DFT results

We ran PBEsol on an oxygen-on-nitrogen substitution (O(N)) (site 3 of 8) in ordered Ge₁.₅Si₁.₅N₄ in Pm (substituted fraction x = 1/16) and found that its lattice constant a is 7.830 Å, its lattice constant b is 3.016 Å, its lattice constant c is 7.875 Å, its mean distance from the doped site to its 3 nearest neighbours is 1.836 Å and its change in volume per atom is 1.480 %. When MgSnAs₂ in R3m is calculated with PBE, the lattice constant a is 4.337 Å, the lattice constant c is 21.05 Å, the density is 4.255 g/cm³, the mean distance to the nearest neighbour is 2.612 Å and the shortest distance between two atoms is 2.564 Å. We ran PBE on Y₃Ag₂ in P4/mbm and found that its lattice constant a is 8.341 Å, its lattice constant c is 3.765 Å, its density is 6.117 g/cm³, its mean distance to the nearest neighbour is 3.088 Å and its shortest distance between two atoms is 2.998 Å. Experimentally, AgPt3 (Pm-3m) has a = 3.9 Å (AuCu3 I type (L1_2)). We ran PBEsol on L12 AgPt3 in Pm-3m and found that its lattice constant a is 3.939 Å, its density is 18.84 g/cm³, its mean distance to the nearest neighbour is 2.785 Å and its shortest distance between two atoms is 2.785 Å. When a selenium-on-tellurium substitution (Se(Te)) in ZnTe (zinc telluride) (substituted fraction x = 1/16) is calculated with r2SCAN, the lattice constant a is 6.083 Å, the mean distance from the doped site to its 4 nearest neighbours is 2.495 Å and the change in volume per atom is -1.487 %. When Ba2SnTiO6 in P4/mmm is calculated with PBEsol, the lattice constant a is 4.068 Å, the lattice constant c is 8.097 Å, the density is 6.659 g/cm³, the mean distance to the nearest neighbour is 2.166 Å and the mean distance from Ti to its 6 nearest neighbours is 2.005 Å. We ran PBE+D3(BJ) on InTe (indium(II) telluride) in P6₃/mmc and found that its lattice constant a is 4.313 Å and its lattice constant c is 17.58 Å. When a tin-on-niobium substitution (Sn(Nb)) in SbNbTe₄ in P2/m (substituted fraction x = 1/4) is calculated with PBEsol, the lattice constant a is 6.119 Å, the lattice constant b is 3.951 Å, the lattice constant c is 7.403 Å, the mean distance from the doped site to its 6 nearest neighbours is 2.971 Å and the change in volume per atom is 1.725 %. We ran PBEsol on C substituting for N (site 1 of 2) in beta-Si3N4 in P63/m (6.25% C) and found that its lattice constant a is 7.690 Å, its lattice constant c is 2.905 Å, its mean distance from the doped site to its 3 nearest neighbours is 1.815 Å and its change in volume per atom is 1.446 %. As measured, InN (F-43m) has a = 4.98 Å (3C, 298 K). When zinc blende indium mononitride is calculated with PBE, the lattice constant a is 5.041 Å. When a gallium-on-aluminum substitution (Ga(Al)) in cubic aluminum monophosphide (substituted fraction x = 1/16) is calculated with PBEsol, the lattice constant a is 5.469 Å, the mean distance from the doped site to its 4 nearest neighbours is 2.363 Å and the change in volume per atom is -0.104 %. When ordered Ta₀.₅Nb₀.₅N in Pmma is calculated with PBE, the lattice constant a is 5.596 Å, the lattice constant b is 2.977 Å and the lattice constant c is 5.154 Å. We ran PBEsol on HfPtSi₂ in Pmn2₁ and found that its lattice constant a is 4.080 Å, its lattice constant b is 5.696 Å and its lattice constant c is 5.238 Å. When a nitrogen-on-oxygen substitution (N(O)) (site 3 of 5) in NbVO₅ in Cc (10% N substitution) is calculated with PBEsol, the lattice constant a is 12.40 Å, the lattice constant b is 4.799 Å, the lattice constant c is 5.475 Å, the mean distance from the doped site to its nearest neighbour is 1.828 Å and the change in volume per atom is 0.996 %. We ran PBE on Cl substituting for Te (site 2 of 3) in Mg4STe3 in P3m1 (1 in 12) and found that its lattice constant a is 4.455 Å, its lattice constant c is 14.59 Å, its mean distance from the doped site to its 4 nearest neighbours is 2.879 Å and its change in volume per atom is -0.108 %. We ran PBEsol on ordered In₀.₂₅Ga₀.₃₇₅Al₀.₃₇₅N in Pm and found that its lattice constant a is 7.700 Å, its lattice constant b is 3.231 Å, its lattice constant c is 7.725 Å, its density is 5.469 g/cm³, its mean distance to the nearest neighbour is 1.937 Å and its β of the conventional cell is 93.32 °.